## the gas-phase dissociative electron attachment e⁻ + TaHF → TaH⁻ + F
CCSD(T)//ωB97X-D3(BJ) results
remark: not checked against measurements; a ground state's spin is unsure
thermodynamic energy threshold E_thr at 0 K: 5.50 eV